First-principles data

[HSE06] tetragonal calcium tungsten oxide, (101)-oriented surface, 14.2 Å film: surface energy = 0.56 J/m2